Computed values

crystal; case; functional; remark; binding energy of occupied level 13 (counted from the highest, with levels of like energy grouped) [eV]; binding energy of occupied level 14 (counted from the highest, with levels of like energy grouped) [eV]; binding energy of occupied level 15 (counted from the highest, with levels of like energy grouped) [eV]; binding energy of occupied level 16 (counted from the highest, with levels of like energy grouped) [eV]; binding energy of occupied level 17 (counted from the highest, with levels of like energy grouped) [eV]; binding energy of occupied level 18 (counted from the highest, with levels of like energy grouped) [eV]
gaseous Zn(OAc); name: (acetato)zinc; G0W0@ωB97X-D3(BJ)//ωB97X-D3(BJ); not checked against measurements; 17.5; 17.6; 18.4; 24.2; 30.1; 33.1